BaNiSi in P4/nmm, no. 129 / PBEsol / bulk elastic modulus 23 GPa
(110)-oriented V$_{3}$W$_{3}$N$_{4}$ surface in P4mm, no. 99, 8.2 Å film / r2SCAN / workfunction 3.55 eV
PdAuSb$_{2}$, slab cut parallel to the (10$\bar{1}$0) plane, about 15 Å thick, with As for the outermost Sb / PBEsol / computed bandgap energy 0.00 eV
B2 CoSi, vanadium substituting for Co, 1 in 16 / r2SCAN / substitution energy E$_{sub}$ -0.01 eV
(100)-oriented FeRhPd surface in P4/nmm, no. 129, 6.7 Å film / PBEsol / mean distance to the closest neighbouring atom 2.500 Å / distance between the top and bottom atomic planes of the slab 5.361 Å / closest atom–atom distance 2.448 Å
IrPtNi3Al5 in P4mm, (110) surface, 8.2 Å film / LDA (remark: doubtful: it includes the strain energy of another functional's geometry) / surface energy σ 2.00 J m⁻²
In$_{2}$NAs in Pmc2$_{1}$, no. 26, neutral In monovacancy (V$_\text{In}$) (site 1 of 2), 32-atom cell, from the pure elements / r2SCAN+SOC / energy of formation 3.79 eV
α-cristobalite GeO2 in P41212, Sb substituting for Ge, 1 in 8 / GW (G0W0 from r2SCAN) / computed highest occupied to lowest unoccupied eigenvalue gap 2.690 eV
Ba3MgO in Pm-3m, Zn substituting for Mg, 1 in 8 / vdW-DF3-opt1 (remark: doubtful: it includes the strain energy of another functional's geometry) / substitution energy E$_{sub}$ 0.01 eV
LaRhSi2 in Cmcm / HSE12s+SOC / computed bandgap energy 0.00 eV; vs experimental value: band gap = 0 eV (oC16 (CeNiSi2 type), a metal, no gap)
ilmenite CdSnO$_{3}$, Ru substituting for Sn (Ru$_\text{Sn}$), 1 in 8 / HSE06 (remark: doubtful: it includes the strain energy of another functional's geometry) / substitution energy E$_{sub}$ 2.29 eV
3C-SiC, Re substituting for Si (Re$_\text{Si}$), 1 in 27 / SCAN (remark: doubtful: the moment doesn't fit the electron count, so bands are partly filled on this k-mesh) / total spin magnetic moment of the cell 2.334 μ_B / largest local spin magnetic moment μ$_{spin}$ 1.548 μ_B